Calculated properties

According to HSE06 + SOC, conduction electrons in CdMgSeS [P3m1, no. 156] has a Seebeck coefficient at 300 K and a carrier concentration of 1e+18 cm⁻³ of -280 uV/K, a Seebeck coefficient at 300 K and a carrier concentration of 1e+19 cm⁻³ of -111 uV/K and a Seebeck coefficient at 300 K and a carrier concentration of 1e+20 cm⁻³ of -29 uV/K.
According to r2SCAN + SOC, holes in the valence band of double perovskite WMgCa2O6 (remark: The holes are so heavy that they may hop rather than move in bands, which the calculation assumes) has a Seebeck coefficient at 300 K and a carrier concentration of 1e+18 cm⁻³ of 796 uV/K, a Seebeck coefficient at 300 K and a carrier concentration of 1e+19 cm⁻³ of 598 uV/K, a Seebeck coefficient at 300 K and a carrier concentration of 1e+20 cm⁻³ of 401 uV/K and a Seebeck coefficient at 300 K and a carrier concentration of 1e+21 cm⁻³ of 211 uV/K.
At the HSE06 + SOC level, conduction electrons in BaSi [Cmcm, no. 63] shows a Seebeck coefficient at 300 K and a carrier concentration of 1e+18 cm⁻³ of -3 uV/K, a Seebeck coefficient at 300 K and a carrier concentration of 1e+19 cm⁻³ of -3 uV/K, a Seebeck coefficient at 300 K and a carrier concentration of 1e+20 cm⁻³ of -4 uV/K and a Seebeck coefficient at 300 K and a carrier concentration of 1e+21 cm⁻³ of -9 uV/K.
At the HSE06 + SOC level, holes in Bi2WO6 [C2/m] shows a Seebeck coefficient at 300 K and a carrier concentration of 1e+18 cm⁻³ of 682 uV/K, a Seebeck coefficient at 300 K and a carrier concentration of 1e+19 cm⁻³ of 483 uV/K, a Seebeck coefficient at 300 K and a carrier concentration of 1e+20 cm⁻³ of 284 uV/K and a Seebeck coefficient at 300 K and a carrier concentration of 1e+21 cm⁻³ of 86 uV/K.
At the r2SCAN + SOC level, holes in the valence band of Ta2MgS4 [Imm2, no. 44] (remark: The undoped crystal's own electrons and holes change the coefficient by 10 μV/K or more up to 10¹⁸ per cm³ at 300 K, up to 10¹⁹ at 600 K and up to 10²⁰ at 900 K, and the second set's often at heavier doping and lower temperature too. Those values, of which some even have their sign reversed, hang on the gap, and on giving electrons and holes the same relaxation time. r2SCAN usually makes a gap too narrow. HSE06 gives these bands a gap of 0.48 eV) shows a Seebeck coefficient at 300 K and a carrier concentration of 1e+18 cm⁻³ of 394 uV/K, a Seebeck coefficient at 300 K and a carrier concentration of 1e+19 cm⁻³ of 235 uV/K, a Seebeck coefficient at 300 K and a carrier concentration of 1e+20 cm⁻³ of 84 uV/K and a Seebeck coefficient at 300 K and a carrier concentration of 1e+21 cm⁻³ of 32 uV/K.
At the HSE06 + SOC level, holes in the valence band of SrZrAs2O8 [C2/m, no. 12] shows a Seebeck coefficient at 300 K and a carrier concentration of 1e+18 cm⁻³ of 756 uV/K, a Seebeck coefficient at 300 K and a carrier concentration of 1e+19 cm⁻³ of 557 uV/K, a Seebeck coefficient at 300 K and a carrier concentration of 1e+20 cm⁻³ of 359 uV/K and a Seebeck coefficient at 300 K and a carrier concentration of 1e+21 cm⁻³ of 162 uV/K.
At the r2SCAN + SOC level, conduction electrons in SnBi2CaO6 [R3, no. 146] shows a Seebeck coefficient at 300 K and a carrier concentration of 1e+18 cm⁻³ of -608 uV/K, a Seebeck coefficient at 300 K and a carrier concentration of 1e+19 cm⁻³ of -410 uV/K, a Seebeck coefficient at 300 K and a carrier concentration of 1e+20 cm⁻³ of -218 uV/K and a Seebeck coefficient at 300 K and a carrier concentration of 1e+21 cm⁻³ of -66 uV/K.
According to r2SCAN + SOC, holes in half-Heusler ScAuSn [F-43m] (remark: The undoped crystal's own electrons and holes change the coefficient by 10 μV/K or more up to 10¹⁹ per cm³ at 300 K, up to 10²⁰ at 600 K and up to 10²⁰ at 900 K, and the second set's often at heavier doping and lower temperature too. Those values, of which some even have their sign reversed, hang on the gap, and on giving electrons and holes the same relaxation time. r2SCAN usually makes a gap too narrow. HSE06 gives these bands a gap of 0.17 eV) has a Seebeck coefficient at 300 K and a carrier concentration of 1e+18 cm⁻³ of 4 uV/K, a Seebeck coefficient at 300 K and a carrier concentration of 1e+19 cm⁻³ of 158 uV/K, a Seebeck coefficient at 300 K and a carrier concentration of 1e+20 cm⁻³ of 118 uV/K and a Seebeck coefficient at 300 K and a carrier concentration of 1e+21 cm⁻³ of 31 uV/K.